Computed values

DFT-HSE06 predicts that the copper bromide CuBr [P6_3mc, no. 186] (at 3 GPa) has a calculated direct band gap of 2.236 eV. Experimentally, CuBr (zincblende, F-43m) at ambient pressure has a band gap of 2.98 eV.
DD-PBE0 gives BaSrGe2Se4 [P2/m] (on the lattice of BaSrSn2Se4) a calculated direct band gap of 1.840 eV.
HSEsol predicts that In4GaB2P7 [Imm2, no. 44] (in the unit cell of In4GaB2As7) has a calculated direct band gap of 0.936 eV.
QSGW gives the rubidium barium rhodium fluoride RbBaRhF6 [F-43m, no. 216] a calculated direct band gap of 7.756 eV.
DFT-HSE06 gives Ga5Al2As4P3 [R3m, no. 160] a calculated direct band gap of 1.975 eV.
PBE0 predicts that the cadmium mercury telluride CdHg3Te4 [I-42m, no. 121] has a calculated direct band gap of 0.829 eV.
GW (G0W0@HSE06) gives Cs2AgInCl6 double perovskite [Fm-3m, no. 225] a calculated direct band gap of 3.123 eV.
SCAN0 gives the zinc aluminum telluride ZnAl2Te4 [P-42m, no. 111] a calculated direct band gap of 3.190 eV.